DFT results

HSE06 on r²SCAN geometries gives an O atom (bonded to 4 Zn; 3.11 Å from the defect) at an O vacancy holding two H (charge +2; as one H on metal and a hydroxyl; the missing O was bonded to 4 Zn; nearest metals Zn at 1.9 Å, Zn at 2.0 Å, Zn at 2.4 Å, Zn at 2.7 Å and Zn at 3.5 Å) in amorphous Ga-Zn-O with Ga:Zn = 1:5 (remark: such values missed their lab check; a learned potential made the glass; the sign means little, as η is near 1) an oxygen-17 quadrupolar coupling C_Q of -1.46 MHz.
r²SCAN+rVV10 gives one He atom in amorphous GeSe2 (remark: not checked against measurements; a learned potential made the glass) an overall permeation barrier along the optimal minimum-energy path (MEP) through the glass, referenced to the isolated gas species (5-cell median) of 0.28 eV, a permeation barrier height ΔE‡ + ΔZPE (highest point of the easiest path through the glass minus the free gas, median of 5 cells) of 0.32 eV, a median diffusion activation energy E_D (5 cells, maximum along the most favourable pathway through the glass, measured from the most stable site) of 0.31 eV and a ZPVE-corrected diffusion energy barrier (top of the easiest percolation path through the glass, lowest-energy site taken as zero, median over 5 cells) of 0.33 eV.